YCu2Sc2Te2O4 (space group I4/mmm, No. 139) / rev-vdW-DF2 / average volume per atom 16 Å³/atom
Ti3Mn8Al (space group P3m1, No. 156) / MACE-MPA-0 (machine-learned potential) / average volume per atom 13 Å³/atom